First-principles data

compound; symmetry; case; theory; remark; result
Os2Al3; I4/mmm; jump of one host Os atom into a neighboring Os vacancy, 3.03 Å jump with fractional vector 0, 0, 0.21; RPBE; not checked against measurements; migration barrier 2.29 eV
freestanding (011)-oriented monoclinic ZrO2 (P21/c) thin film with a thickness of 8 cation layers; -; surface loading of 3 HF for every 38 Å² of each face; r2SCAN+rVV10; not checked against measurements; "γ_surf (mean of both faces, relative to the crystal and free HF at 0 K) -0.9 J/m²; total energy referenced to the bulk monoclinic (P21/c) crystal and isolated HF molecules at T = 0 K -256.9 meV per cation; ΔE_ads per HF vs. the bare slab (exothermic if negative) -2.107 eV"
amorphous Ta2O5 with 4.7 OH per nm²; -; "reaction O-[C5H13O2Si]* + Ru(EtCp)2 → O-Ru(EtCp)* + [C5H13O2Si]EtCp (Ru(EtCp)2 = bis(ethylcyclopentadienyl)ruthenium) at a full inhibitor layer of trimethoxy(propyl)silane (bound by Si(nPr)(OMe)3 + H* → SiC5H13O2* + CH4O; 1.6 per nm²), less one molecule per cell,, 1.27 nm² cell"; rev-vdW-DF2//r2SCAN+rVV10; "not checked against measurements; from a constrained structure, not a true saddle; one patch of a glass that a learned potential made; the slab has a lower form"; "saddle-point energy relative to the isolated reactants 4.33 eV; ETS − EIS, with the adsorbed state as initial state (IS) 5.35 eV"
isolated neutral O–Rh atom pair; -; lowest state found, E_int/Vnn, with Vnn the nuclear repulsion energy; scalar-relativistic r2SCAN; not checked against measurements; "screening function χ at an internuclear separation of 0.45 Å 0.0849; screening function χ at an internuclear separation of 0.5 Å 0.0697; screening function χ at an internuclear separation of 0.6 Å 0.0452; screening function χ at an internuclear separation of 0.7 Å 0.0285; screening function χ at an internuclear separation of 0.8 Å 0.0180; screening function χ at an internuclear separation of 0.9 Å 0.0114"
polar orthorhombic (Pca21) Hf0.5Zr0.5O2 with Mg on 6.25% of the cation sites and compensating vacancies on 3.12% of the O sites; -; stress-free, one quasi-random Hf15Zr15Mg2O62 cell, uniform polarization reversal with oxygen crossing the cation planes, through Pbcm; r2SCAN+rVV10; not checked against measurements; "polarisation switching barrier 157.9 meV per formula unit; energy of the switched state referenced to the as-built state, dopants staying on the same sites 18.8 meV per formula unit; spontaneous polarization Ps (half the switched charge along c) 69.5 μC/cm²"
wurtzite GaN with Zn on 4.17% of the cation sites and O on 4.17% of the anion sites; -; stress-free, one quasi-random Ga46Zn2N46O2 cell; HSE06; not checked against measurements; longitudinal wave velocity along the c axis at constant electric displacement 8.07 km/s
SiF3CH3 adsorbate on a tetragonal MoSi2(112) slab with Si termination and a pre-existing F adlayer of 14.5 atoms nm⁻²; -; periodic surface cell of 1.24 square nanometres; r2SCAN+rVV10//rev-vdW-DF2; "the same calculation in rev-vdW-DF2 missed its lab check on clean surfaces; the surface itself rearranges; the layer rearranges into a lower form than its reference; an adsorbed state may be short-lived; may include a further rebuilding of the surface"; "adsorption energy, with more negative values meaning stronger binding -0.52 eV; adsorption energy relative to that on the clean surface (positive = destabilized) -0.18 eV"
aqueous oxidation of the Si-B bond of Si(OH)3-BH3⁻ (a cluster model of boron-doped silicon) by peracetic acid; -; etchant conc. 1 M, single-step oxidation, 3 added explicit H₂O; ωB97M-V/C-PCM//B3LYP-D4; this method missed its lab check; "largest free energy barrier at 25 °C measured from the reactants or any preceding minimum 104.3 kJ/mol; log10 of the Eyring rate constant per bond (s⁻¹) at 25 °C and 1 M etchant -5.5"
the fcc Rh(111) / 3.6 C atoms per nm² / fcc Rh(111) junction; -; listed from the bottom up, close-packed rows parallel, the two leads aligned; r²SCAN; an idealized interface; Bader charge per area on the C (positive = electron loss) -2.1 e/nm²
gaseous FeOCl; -; name: chlorooxoiron; ωB97M-V//ωB97X-D3(BJ); "a ground state's spin is unsure; spin-contaminated"; energy of the optimised cation relative to the vertically ionised molecule -0.47 eV
amorphous InGaZnO4 quenched at 270 K/ps; -; "Ga atom (bonded to 4 O; 3.65 Å from the defect) at interstitial H (charge +1; as a hydroxyl; nearest metals In at 2.7 Å, Zn at 2.8 Å, In at 2.8 Å, In at 3.1 Å and In at 3.1 Å)"; r²SCAN; "such values missed their lab check; a learned potential made the glass; includes a lasting rearrangement of the glass"; "C_Q(⁷¹Ga) 17.2 MHz; electric field gradient asymmetry parameter 0.26"
hydroxylated monoclinic HfO2(-111) surface (2.3 terminal OH/nm², 2.3 bridging OH/nm²); -; "Si atom (in C3H7Cl2Si; bonded to C and 2 Cl, and to O of the surface) of reacted Si(nPr)Cl3 (split into C3H7Cl2Si (on Hf and O) and Cl (on Hf)), surface coverage 0.76 nm⁻²"; r2SCAN on r2SCAN+rVV10 geometries; other products may be lower; "initial-state Bader charge of Si (no core hole) 2.91 e; Bader charge on Si in the core-hole state, including the charge of the hole 2.36 e; screening electrons gained by the adsorbate with the core hole (Bader count, which overstates charge transfer) 0.31"